Simulation summary

Task: estimate the transition-state theory on optB88-vdW//r²SCAN+rVV10 result for the reaction C11H19O2* + H* → Hthd at a full inhibitor layer of 2,2,6,6-tetramethyl-3,5-heptanedione (enol) (bound by Hthd + OH* → C11H19O2* + H2O; 1.8 per nm²) on amorphous Al2O3 surface with an OH density of 7.2 nm⁻² (slab cell with a surface area of 1.11 nm²) (remark: r2SCAN+rVV10 missed its lab check on layers' densities and losses; one patch of a glass that a learned potential made; the slab has a lower form).
Answer: Arrhenius activation energy of the gaseous product's desorption step, 250 °C 1.76 eV and 250 °C desorption rate constant of the gaseous product, as log10(k/s⁻¹) 1.5

Task: estimate the r²SCAN+rVV10 result for a Cl atom (bonded to Al) of intact adsorbed AlCl on bare Cu(111) (coverage 1.14 per nm²).
Answer: chlorine–aluminum bond length 2.08 Å and Δz above the uppermost heavy atom of the adsorbate-free surface 4.0 Å

Task: estimate the transition-state theory on rev-vdW-DF2//r²SCAN+rVV10 (no better than guessing on published processes) result for the initial uptake of MoO2Cl2 after the inhibitor pivalic acid (100 Pa; a full layer wherever it stays) on bare Mo(110) versus amorphous Si3N4 with 4.3 NH2 and 4.3 NH per nm² (precursor at 10 Pa) (remark: this method missed its lab check on sticking probabilities; first steps on ideal surfaces, not a film's selectivity; one patch of a glass that a learned potential made; the limits are for a further step that takes 1 s or no time; the slab has a lower form; this approach missed its lab check on selectivity; uptake on Si3N4 may be too low).
Answer: log10 uptake-rate ratio, Mo(110) over Si3N4, at 250 °C (lower bound) 18.6 and orders of magnitude by which uptake on Mo(110) is faster than on Si3N4 at 250 °C, upper limit 36.5

Q: What does hybrid DFT (HSE06) give for As on N's site in wurtzite AlN (P63mc) (charge +2, spin 1, about Cs symmetry, nucleus: N with 4 Al at 1.86 to 1.92 Å, 3.01 Å from the atom with the most spin, mean of 2 alike)?
A: The atomic p spin population ρp (PAW sphere) is 0.075 electrons.

Task: estimate the r²SCAN+rVV10//rev-vdW-DF2 result for SiF3I(ads) → SiF3(ads) + I(ads) on Si-terminated CoSi2(111) (remark: not checked against measurements).
Answer: reaction energy with each species adsorbed separately -1.59 eV

Task: estimate the rev-vdW-DF2 result for SiClF3 adsorbed on Si-terminated ZrSi2(021) (axes c < a < b) (remark: this method missed its lab check).
Answer: E_ads (negative if bound) -0.25 eV and formation energy ΔEf with respect to gaseous HF, SiH4, HCl and H2 -4.88 eV

Task: estimate the r²SCAN ΔSCF on r²SCAN+rVV10 geometries result for a Si atom (bonded to N and 3 C) of intact adsorbed SiMe3(NMe2) on clean C54-TiSi2(001) slab (0.64 nm⁻² coverage) (remark: its lab check passed, but had no case like this; the thin slab distorts; the surface is metastable, as it has a lower form; a bond of the surface opens; the hole is probably overscreened in this small cell).
Answer: Si 2p3/2 binding energy (referenced to the Fermi level, calibrated to one measured line) 101.72 eV, EB(Si 2p3/2) − EB(substrate Si 2p3/2) 2.75 eV and final-state (screening) contribution to the Si 2p3/2 binding energy shift from the substrate line 1.87 eV

Task: estimate the DD-RSH-CAM result for Ru at the W position in monoclinic WO3 (tungsten(VI) oxide) (P2_1/c, #14) (remark: less sure for a partly filled d or f shell; a charge may not be stable).
Answer: (2+/1+) charge transition level above the VBM 0.07 eV and (2+/1+) charge transition level below the CBM 3.82 eV

Q: What does DFT (r2SCAN) give for Cd-doped InP (F-43m, 3.1×10²⁰ cm⁻³, 1.56% of In sites substituted) (periodic neutral dopants, pristine r2SCAN+rVV10 cell) (remark: not checked against measurements)?
A: The Δ(E_VBM − EF) on switching on spin-orbit coupling for the pristine host in the rigid-band approximation (RBA) at the same p-type carrier density is 0.025 eV.

Task: estimate the hybrid DFT (HSE06) result for Cl on Se's site in free-standing monolayer 1T-PtSe2 (remark: a hybrid suits the metal reservoir poorly; a lower bound, as the guest's own compounds aren't counted; not checked against measurements).
Answer: E^f(q = 0) at the Pt-rich limit, Cl chemical potential set by gaseous Cl2 -0.18 eV and E^f(q = 0) at the Se-rich limit, Cl chemical potential set by gaseous Cl2 0.60 eV

Task: estimate the transition-state theory on HSE06-D3(BJ)//r²SCAN+rVV10 with a ωB97M-V cluster correction result for the etch step (*O)Si(CH3)3 + HF(g) → *OH + SiF(CH3)3(g) (HF breaking the last Si-O back bond) on low-cristobalite SiO2(101) carrying 4.9 single silanol (≡Si–OH) sites per nm² (1.63 nm² slab model) (remark: r2SCAN+rVV10 missed its lab check on barriers; a lower path may exist).
Answer: log base 10 of the number of barrier crossings per second per open site from the gas at 25 °C and 1 Torr -12.9, log base 10 of the number of barrier crossings per second per open site from the gas at 250 °C and 1 Torr -6.4, log base 10 of the number of barrier crossings per second per open site from the gas at 600 °C and 1 Torr -2.9, log10 of the rate constant in s⁻¹ for passage from the adsorbed state through the TS at 25 °C -12.0, log10 of the rate constant in s⁻¹ for passage from the adsorbed state through the TS at 250 °C -1.3 and log10 of the rate constant in s⁻¹ for passage from the adsorbed state through the TS at 600 °C 4.5

Q: What does r²SCAN+rVV10 give for a Cl adatom on Ag(111) (remark: this method missed its lab check on barriers)?
A: The lowest hopping diffusion barrier is 0.076 eV.